DFT results

We ran GGA-PBEsol on Zn_Be in Be4NiSi (F-43m) (1 in every 16 substituted) (remark: doubtful) and found that its substitution energy is 1.00 eV.

We ran GGA-PBE on Hf2TiN3 (C2/m) and found that its density of states within about 0.4 eV of the Fermi level is 0.359 states/eV per atom.